tetragonal Au₂Ba₅O₈ [I4/mmm, No. 139]
functional: r²SCAN+rVV10
elastic shear modulus: 38 GPa
elastic modulus (E): 100 GPa

monoclinic Zr₅N₃ [C2/c, No. 15]
functional: r2SCAN
surface energy γ of the lowest-energy face in its most stable termination: 1.82 J/m²
work function of the most stable termination of the lowest-energy surface: 3.77 eV

triclinic MoLuO₄ [P1̄, No. 2], no spin
functional: r2SCAN
average volume per atom: 12.5 Å^3/atom

chalcopyrite SnBeAs₂, (110) surface plane
functional: r2SCAN
remark: on (110), C next to Sn, H to As
ΔE‡_diss(CH₄*, r²SCAN): 1.40 eV
dissociative adsorption barrier of gas-phase CH₄ (r2SCAN): 1.32 eV
E_ads(dissociated CH₄, adjacent fragments, r2SCAN): -0.41 eV
transition-state (TS) energy for CH₄ splitting at the r2SCAN level: 1.32 eV

hexagonal GaAg₅ [P6̄2m, No. 189]
functional: r²SCAN+rVV10
mass per unit volume: 10.10 g/cm³
energy above the convex hull of competing phases: 13 meV/atom
energy of cohesion: 3.15 eV atom⁻¹
D(E_F): 0.23 per eV per atom

tetragonal ordered ZnSn₀.₅Ge₀.₅P₂ [I4̄, No. 82]
functional: G0W0 with spin-orbit coupling
theoretical band gap: 1.93 eV

tetragonal BiAlCa [I4/mmm, No. 139]
functional: r²SCAN+rVV10
elastic shear modulus: 10 GPa
elastic modulus (E): 29 GPa

Zr7SiO16 [P1]
functional: r2SCAN
bulk modulus B_0: 155 GPa